Calculated properties

[GGA-PBEsol] rutile SnO2: calculated widest gap near the Fermi level = 0.647 eV, calculated gap between filled and empty levels = 0.647 eV; vs observed: band gap = 3.5 eV (n-type electrode)
[PET-OMat-S (machine-learned potential)] rock-salt CaTe (Fm-3m), (110) surface, 6.7 Å film: surface energy = 0.65 J/m²
[r²SCAN] Ga6NP2As3 (Cm, No. 8): lattice constant a = 14.20 Å, lattice constant b = 3.820 Å, lattice constant c = 9.085 Å, density = 5.042 g/cm³, mean distance to the nearest neighbour = 2.250 Å, β of the conventional cell = 106.0 °
[DFT-LDA] ordered In0.5Ga0.5Sb (P3m1, No. 156), germanium on the antimony site (GeSb) (site 5 of 6), substituted fraction x = 1/18: lattice constant a = 4.416 Å, lattice constant c = 21.57 Å, mean distance from the doped site to its 4 nearest neighbours = 2.531 Å, change in volume per atom = -1.390 %